Experimentally, InOF (Fddd) has a density of 6.6 g/cm³.
Task: estimate the r2SCAN+rVV10 result for indium oxide fluoride (Pmmn, orthorhombic).
Answer: density 6.51 g/cm³, energy relative to competing phases 70 meV atom⁻¹ and cohesive energy (E_coh) 4.41 eV/atom